Calculated properties

Formula, Symmetry, Theory, Remark, Result
monoclinic Nb2Ti2C3, "C2/m, monoclinic", r2SCAN, -, elongation of the Wulff shape 1.07; flatness of the Wulff polyhedron 1.05; area fraction of the dominant facet family in the Wulff shape 63 %; mean surface energy of the equilibrium morphology 2.126 J m⁻²; formation energy at a particle size of 5 nm -0.584 eV per atom; sphericity of the Wulff shape 0.83
monoclinic KTaP2O8, "C2/m, monoclinic", r²SCAN+rVV10, with most of the surface rearranged, elongation of the Wulff shape 1.09; flatness of the Wulff polyhedron 2.46; area fraction of the dominant facet family in the Wulff shape 43 %; mean surface energy of the equilibrium morphology 0.58 J m⁻²; formation energy at a particle size of 5 nm -2.611 eV per atom
hexagonal In2Ca, "P6_3/mmc, hexagonal", r²SCAN+rVV10, -, elongation of the Wulff shape 1; flatness of the Wulff polyhedron 1.1; area fraction of the dominant facet family in the Wulff shape 45 %; mean surface energy of the equilibrium morphology 0.96 J m⁻²; formation energy at a particle size of 5 nm -0.399 eV per atom; sphericity of the Wulff shape 0.97
hexagonal Re2C, "P6_3/mmc, hexagonal", r2SCAN, -, elongation of the Wulff shape 1.01; flatness of the Wulff polyhedron 1; area fraction of the dominant facet family in the Wulff shape 35 %; mean surface energy of the equilibrium morphology 3.87 J m⁻²; formation energy at a particle size of 5 nm 0.266 eV per atom; sphericity of the Wulff shape 0.95
orthorhombic GaRh6Mn5, "Cmmm, orthorhombic", r2SCAN, -, elongation of the Wulff shape 1.01; flatness of the Wulff polyhedron 1; mean surface energy of the equilibrium morphology 2.016 J m⁻²; formation energy at a particle size of 5 nm -0.286 eV per atom; sphericity of the Wulff shape 0.94
orthorhombic Zr2BN, "Cmcm, orthorhombic", r2SCAN, -, elongation of the Wulff shape 1.02; flatness of the Wulff polyhedron 1.27; area fraction of the dominant facet family in the Wulff shape 52.8 %; mean surface energy of the equilibrium morphology 1.88 J m⁻²; formation energy at a particle size of 5 nm -1.157 eV per atom; sphericity of the Wulff shape 0.86
Sr2Pd2Sn, C2/c, r²SCAN+rVV10, -, elongation of the Wulff shape 1.01; flatness of the Wulff polyhedron 1.03; area fraction of the dominant facet family in the Wulff shape 19 %; mean surface energy of the equilibrium morphology 0.889 J m⁻²; formation energy at a particle size of 5 nm -0.584 eV per atom; sphericity of the Wulff shape 0.96
monoclinic GdP5, "P2_1/m, monoclinic", r2SCAN, -, elongation of the Wulff shape 1.01; flatness of the Wulff polyhedron 1.262; area fraction of the dominant facet family in the Wulff shape 20 %; mean surface energy of the equilibrium morphology 0.81 J m⁻²; formation energy at a particle size of 5 nm -0.504 eV per atom; sphericity of the Wulff shape 0.94
Li2MgTl, Fm-3m, r²SCAN+rVV10, -, elongation of the Wulff shape 1; flatness of the Wulff polyhedron 1; mean surface energy of the equilibrium morphology 0.76 J m⁻²; formation energy at a particle size of 5 nm -0.109 eV per atom; sphericity of the Wulff shape 0.97
1T-platinum diselenide, -, r²SCAN+D4, -, elongation of the Wulff shape 1; flatness of the Wulff polyhedron 5.25; area fraction of the dominant facet family in the Wulff shape 69 %; mean surface energy of the equilibrium morphology 0.37 J m⁻²; formation energy at a particle size of 5 nm -0.348 eV per atom; sphericity of the Wulff shape 0.58
monoclinic CaBa2As2, "P2_1/c, monoclinic", r²SCAN+rVV10, -, elongation of the Wulff shape 1.06; flatness of the Wulff polyhedron 1.058; area fraction of the dominant facet family in the Wulff shape 22 %; mean surface energy of the equilibrium morphology 0.68 J m⁻²; formation energy at a particle size of 5 nm -1.193 eV per atom; sphericity of the Wulff shape 0.95
rhombohedral ZnAg2Li2, "R-3m, rhombohedral", r²SCAN+rVV10, -, elongation of the Wulff shape 1; flatness of the Wulff polyhedron 1.09; area fraction of the dominant facet family in the Wulff shape 27 %; mean surface energy of the equilibrium morphology 0.979 J m⁻²; formation energy at a particle size of 5 nm -0.036 eV per atom; sphericity of the Wulff shape 0.96
cubic ordered InSb0.125As0.875, "F-43m, cubic", r²SCAN+rVV10, -, elongation of the Wulff shape 1; flatness of the Wulff polyhedron 1; mean surface energy of the equilibrium morphology 0.669 J m⁻²; formation energy at a particle size of 5 nm -0.172 eV per atom; sphericity of the Wulff shape 0.93
thiospinel Ir2CuS4, "Fd-3m, cubic", r²SCAN+rVV10, -, elongation of the Wulff shape 1; flatness of the Wulff polyhedron 1; area fraction of the dominant facet family in the Wulff shape 45 %; mean surface energy of the equilibrium morphology 1.225 J m⁻²; formation energy at a particle size of 5 nm -0.330 eV per atom; sphericity of the Wulff shape 0.97
hexagonal Nb3S4, "P6_3/m, hexagonal", r2SCAN, -, elongation of the Wulff shape 1.19; flatness of the Wulff polyhedron 1; area fraction of the dominant facet family in the Wulff shape 56 %; mean surface energy of the equilibrium morphology 0.84 J m⁻²; formation energy at a particle size of 5 nm -1.172 eV per atom; sphericity of the Wulff shape 0.94
tetragonal AlCu2BSe4, "I-4, tetragonal", r²SCAN+rVV10, -, elongation of the Wulff shape 1.24; flatness of the Wulff polyhedron 1; area fraction of the dominant facet family in the Wulff shape 53 %; mean surface energy of the equilibrium morphology 0.56 J m⁻²; formation energy at a particle size of 5 nm -0.363 eV per atom; sphericity of the Wulff shape 0.92
monoclinic wolframite-type copper(II) tungstate, "P2/c, monoclinic", r2SCAN, -, elongation of the Wulff shape 1.15; flatness of the Wulff polyhedron 1.14; area fraction of the dominant facet family in the Wulff shape 39 %; mean surface energy of the equilibrium morphology 0.714 J m⁻²; formation energy at a particle size of 5 nm -1.719 eV per atom
O3-TiNaO2, -, r2SCAN, -, elongation of the Wulff shape 1; flatness of the Wulff polyhedron 1.09; mean surface energy of the equilibrium morphology 0.83 J m⁻²; formation energy at a particle size of 5 nm -2.624 eV per atom; sphericity of the Wulff shape 0.84
α-Zn2BaAs2, "Pnma, orthorhombic", r²SCAN+rVV10, -, elongation of the Wulff shape 1.01; flatness of the Wulff polyhedron 1.02; area fraction of the dominant facet family in the Wulff shape 21 %; mean surface energy of the equilibrium morphology 0.83 J m⁻²; formation energy at a particle size of 5 nm -0.698 eV per atom; sphericity of the Wulff shape 0.95
LaAuTe2, Pbcm, r²SCAN+rVV10, with most of the surface rearranged, elongation of the Wulff shape 1.03; flatness of the Wulff polyhedron 1.12; area fraction of the dominant facet family in the Wulff shape 30 %; mean surface energy of the equilibrium morphology 0.631 J m⁻²; formation energy at a particle size of 5 nm -1.060 eV per atom; sphericity of the Wulff shape 0.94
C54 titanium digermanide, -, r2SCAN, -, elongation of the Wulff shape 1.19; flatness of the Wulff polyhedron 1.049; area fraction of the dominant facet family in the Wulff shape 52 %; mean surface energy of the equilibrium morphology 1.34 J m⁻²; formation energy at a particle size of 5 nm -0.226 eV per atom; sphericity of the Wulff shape 0.95
orthorhombic Ga2Sr2O5, "Pbam, orthorhombic", r²SCAN+rVV10, with most of the surface rearranged, elongation of the Wulff shape 1.05; flatness of the Wulff polyhedron 1.04; area fraction of the dominant facet family in the Wulff shape 35 %; mean surface energy of the equilibrium morphology 1.203 J m⁻²; formation energy at a particle size of 5 nm -2.483 eV per atom; sphericity of the Wulff shape 0.95
cubic double perovskite strontium aluminum tantalate, -, r²SCAN+rVV10, with most of the surface rearranged, elongation of the Wulff shape 1; flatness of the Wulff polyhedron 1; mean surface energy of the equilibrium morphology 1.70 J m⁻²; formation energy at a particle size of 5 nm -3.287 eV per atom; sphericity of the Wulff shape 0.961
monoclinic Bi2In5Te, "Cm, monoclinic", r²SCAN+rVV10, -, elongation of the Wulff shape 1.03; flatness of the Wulff polyhedron 1.072; area fraction of the dominant facet family in the Wulff shape 17 %; mean surface energy of the equilibrium morphology 0.47 J m⁻²; formation energy at a particle size of 5 nm 0.024 eV per atom; sphericity of the Wulff shape 0.95
orthorhombic CrV5, "Cmmm, orthorhombic", r2SCAN, -, elongation of the Wulff shape 1; flatness of the Wulff polyhedron 1; mean surface energy of the equilibrium morphology 2.592 J m⁻²; formation energy at a particle size of 5 nm 0.279 eV per atom; sphericity of the Wulff shape 0.96
tetragonal SnTi8, "I4/mmm, tetragonal", r²SCAN+rVV10, -, elongation of the Wulff shape 1.1; flatness of the Wulff polyhedron 1; mean surface energy of the equilibrium morphology 1.971 J m⁻²; formation energy at a particle size of 5 nm 0.153 eV per atom; sphericity of the Wulff shape 0.94
K2Ca2IrO6, C2/m, r2SCAN, -, elongation of the Wulff shape 1.08; flatness of the Wulff polyhedron 1.739; area fraction of the dominant facet family in the Wulff shape 38 %; mean surface energy of the equilibrium morphology 0.60 J m⁻²; formation energy at a particle size of 5 nm -1.908 eV per atom; sphericity of the Wulff shape 0.85
rhombohedral ScYS2, "R-3m, rhombohedral", r2SCAN, -, elongation of the Wulff shape 1; flatness of the Wulff polyhedron 1; area fraction of the dominant facet family in the Wulff shape 100 %; mean surface energy of the equilibrium morphology 0.622 J m⁻²; formation energy at a particle size of 5 nm -2.061 eV per atom; sphericity of the Wulff shape 0.81
tetragonal Th5GeSb4, "I4/m, tetragonal", r²SCAN+rVV10, -, elongation of the Wulff shape 1; flatness of the Wulff polyhedron 1.025; area fraction of the dominant facet family in the Wulff shape 60 %; mean surface energy of the equilibrium morphology 0.91 J m⁻²; formation energy at a particle size of 5 nm -0.804 eV per atom; sphericity of the Wulff shape 0.82
alpha-lanthanum dicarbide, -, r2SCAN, -, elongation of the Wulff shape 1.38; flatness of the Wulff polyhedron 1; area fraction of the dominant facet family in the Wulff shape 73 %; mean surface energy of the equilibrium morphology 0.73 J m⁻²; formation energy at a particle size of 5 nm -0.205 eV per atom
tetragonal Ag2Sr5O8, "I4/mmm, tetragonal", r2SCAN, -, elongation of the Wulff shape 1; flatness of the Wulff polyhedron 1.53; area fraction of the dominant facet family in the Wulff shape 75 %; mean surface energy of the equilibrium morphology 0.91 J m⁻²; formation energy at a particle size of 5 nm -2.005 eV per atom; sphericity of the Wulff shape 0.887
monoclinic gadolinium niobate, "C2/c, monoclinic", r2SCAN, -, elongation of the Wulff shape 1.07; flatness of the Wulff polyhedron 1.36; area fraction of the dominant facet family in the Wulff shape 29 %; mean surface energy of the equilibrium morphology 1.05 J m⁻²; formation energy at a particle size of 5 nm -3.303 eV per atom; sphericity of the Wulff shape 0.912